First-principles data

elementary step Mo(NH)(PF$_3$)$_4$* → Mo(PF$_3$)$_4$* + NH* on the Mo/N termination of β-Mo$_2$N(001)
functional: RPBE//rev-vdW-DF2
remark: this method puts whole depositions too far uphill; a bond is so stretched that an adsorbate may be little more than its pieces
Δ$_r$E for separately adsorbed species: -0.66 eV

Cl-covered Ta(110) (4.9 Cl atoms per nm² on the terrace), etch step *TaCl2 + *Cl → TaCl3(g) (the Ta is an adatom, and takes Cl from the terrace), surface unit cell of 1.23 nm²
functional: r2SCAN+rVV10
remark: not checked against measurements
energy of reaction with the products at infinite separation: 5.09 eV
reaction energy to the adsorbed product in its lowest form found: 0.27 eV
negative of the adsorption energy of the gaseous product in its most stable adsorbed form found: 4.82 eV

the reaction CH2C(O)CHC(O)O* → CHC(O)CHC(O)O* + H* on Rh(100)
functional: rev-vdW-DF2
remark: not checked against measurements
Δ$_r$E for separately adsorbed species: 0.27 eV

formation of CO* and adsorbed atomic carbon from CCO* on molybdenum (321) precovered with O at an areal density of 18.9 at./nm², 1.11 nm² surface supercell
functional: rev-vdW-DF2
remark: not checked against measurements; the surface itself rearranges; the layer rearranges into a lower form than its reference; an adsorbed state may be short-lived; the layer rearranges into a higher form than its reference, and a lower one may exist; the layer has a lower arrangement that the search missed; may include a further rebuilding of the surface
Δ$_r$E for separately adsorbed species: -2.17 eV